Calculated properties

AbA/BcB/CaC/AbA/BcB/AbA-stacked 6-layer MoS2, sites labeled bottom to top, uppercase for anions and lowercase for cations by rev-vdW-DF2 with spin-orbit coupling (remark: not checked against measurements) -> VBM weight on layer 6 from the bottom 10 %, CBM energy at 0.56 of the distance from Γ to K, referenced to the top-surface vacuum level -4.691 eV, CBM weight on layer 1 from the bottom 30 %, CBM weight on layer 2 from the bottom 39 %, CBM weight on layer 3 from the bottom 22 %, CBM weight on layer 4 from the bottom 7 %
6-layer stack of BN in Ab Bc Ab Bc Ca Bc stacking, sites labeled bottom to top, uppercase for anions and lowercase for cations by rev-vdW-DF2 with spin-orbit coupling (remark: not checked against measurements) -> VBM weight on layer 6 from the bottom 0.00 %, conduction band edge at M with respect to the vacuum level above the slab -1.763 eV, CBM weight on layer 1 from the bottom 0.00 %, CBM weight on layer 2 from the bottom 3 %, CBM weight on layer 3 from the bottom 12 %, CBM weight on layer 4 from the bottom 27 %